DFT results

According to B2GP-PLYP-D3(BJ)//ωB97X-D3(BJ), gas-phase F⁺ formation via e⁻ + CF3CH=CF2 → F⁺ + CF2CHCF2 + 2e⁻ (parent molecule: 1,1,3,3,3-pentafluoropropene) (remark: this method's mean absolute error is over its lab check's limit) has a thermochemical threshold energy at 0 K of 22.35 eV. According to ωB97M-V//ωB97X-D3(BJ), the gas-phase dissociative ionization e⁻ + LaEtCl2 → LaCl2⁺ + C2H5 + 2 e⁻ (remark: not checked against measurements) has a thermochemical threshold energy at 0 K of 8.67 eV. At the PBE0-D3(BJ)//ωB97X-D3(BJ) level, dissociative electron capture by TiCl yielding Ti⁻ + Cl in the gas phase (remark: not checked against measurements) shows a thermochemical threshold energy at 0 K of 4.32 eV. At the PBE0-D3(BJ)//ωB97X-D3(BJ) level, the gas-phase dissociative electron attachment e⁻ + Me2SO → CH3S(O)CH2 + H⁻ (parent molecule: dimethyl sulfoxide) (remark: not checked against measurements) shows a thermochemical threshold energy at 0 K of 3.57 eV.